Calculated properties

- nitrided Ge(001)/GeO2 stack, model's 14 Ge atoms bonded to four O in the amorphous GeO2 in a stack: PBEsol on HSE06 geometries (remark: atoms' shifts narrowly missed their lab check; one small model of the interface; includes this model's interface dipole) mean initial-state Ge 2p binding-energy shift (relative to the mean line inside the Ge) 0.21 eV, lowest initial-state Ge 2p binding-energy shift (relative to the mean line inside the Ge) 0.03 eV, highest initial-state Ge 2p binding-energy shift (relative to the mean line inside the Ge) 0.45 eV